DFT (r2SCAN) predicts that Ho2Mo2C3 [C2/m] has a superconducting gap without 4f moments of 0.20 meV, a gap spread without 4f moments of 70 %, a London penetration depth without 4f moments of 92 nm, a coherence length without 4f moments of 210 nm, a Sommerfeld coefficient with phonon enhancement of 10 mJ/(K² mol of formula units) and a states of both spins at Fermi level of 0.42 per eV per atom.